DFT results

When a free-standing (100) slab of polar orthorhombic (Pca21) ZrO₂ with 6 cation layers (polar axis ∥ c, surface O-to-Cl exchange (2 Cl per O) at a coverage of 1 exchanged O per 26 Å² on each face) is calculated with HSE06 on r²SCAN+rVV10 geometries (remark: not checked against measurements; the bare film is only metastable), the energy change from the bare film (per O replaced by 2 Cl, taking up HCl and giving off H2O, negative if favorable) is -0.704 eV and the change in ionisation energy from the bare film (from the bulk band edge, mean of both faces) is 0.73 eV.